Simulation summary

compound	case	method	remark	⁶⁷Zn NQCC (C_Q) [MHz]
amorphous InGaZnO4 of low density (5.24 g/cm³)	Zn atom (bonded to 3 O; 3.66 Å from the defect) at interstitial H (charge -1; as H on metal; nearest metals In at 1.7 Å, Ga at 3.1 Å, Ga at 3.5 Å, Zn at 3.7 Å and Ga at 3.7 Å)	LAK on r2SCAN geometries	such values missed their lab check; a learned potential made the glass; usually not the lowest form at this charge	48.8